Q: What does PBEsol give for triclinic In₂Ga₂Al₂P₃Sb₂As in P1?
A: The ΔH_mix relative to In₄Al₂P₃Sb₂As (R3) and Ga₄Al₂P₃Sb₂As (R3) is 26.07 meV/atom.